First-principles data

fluorite-type PtSn2, +3% uniaxial strain along [111]
functional: r2SCAN meta-GGA
N(E) within ~0.2 eV of E_F: 0.324 states/eV per atom
avg. Fermi velocity v_F: 9.024 10⁵ m/s
isotropically averaged Drude plasma energy: 5.888 eV
bare in-plane plasma frequency ω_p,ab: 5.855 eV
c-axis unscreened plasma energy: 5.954 eV
⟨ρλ⟩ (orientational average): 14.37 10⁻¹⁶ Ω m²